* Hf3N6TaTi2(010) slab (C2/m, monoclinic), 14.0 Å thick layer: DFT-r2SCAN mean distance to the nearest neighbour 2.129 Å, distance between the film's outermost nuclei 12.42 Å, shortest distance between two atoms 2.014 Å
* In4IrLa(001) slab (Pmma, orthorhombic), 22.3 Å thick layer: DFT-r2SCAN mean distance to the nearest neighbour 2.834 Å, distance between the film's outermost nuclei 20.47 Å, shortest distance between two atoms 2.601 Å
* BaBiCu(100) slab (I4_1md, tetragonal), 9.4 Å thick layer: DFT-r2SCAN mean distance to the nearest neighbour 2.886 Å, distance between the film's outermost nuclei 7.571 Å, shortest distance between two atoms 2.513 Å
* La3RhAu, (110) film, about 12 Å thick (on the ordered crystal's own axes), with Y for the outermost La: DFT-PBEsol mean distance to the nearest neighbour 2.783 Å, height between the outermost atoms 9.825 Å, distance from a replaced site to the nearest atom of the rest of the film 2.644 Å
* Ga2Al3Sb5 (I-4m2), (100) surface, 6.5 Å film: DFT-HSE06 mean distance to the nearest neighbour 2.656 Å, distance between the film's outermost nuclei 4.872 Å, shortest distance between two atoms 2.643 Å
* BeS2Zn(11-20) slab (Cm, monoclinic), 3.6 Å thick layer: DFT-HSE06 mean distance to the nearest neighbour 2.070 Å, distance between the film's outermost nuclei 2.315 Å, shortest distance between two atoms 2.001 Å
* HfPt2S2Se4 (C2/m), sheet, 2 layers: HSE06+D3 mean distance to the nearest neighbour 2.468 Å, height between the outermost atoms 9.233 Å, mean spacing of the layers 5.963 Å
* Mo2ReSSe5 (Cm, monoclinic), atomically thin sheet, thickness 1 layer: r2SCAN+D3(BJ) mean distance to the nearest neighbour 2.453 Å, height between the outermost atoms 3.365 Å, lattice constant a 5.740 Å, lattice constant b 9.775 Å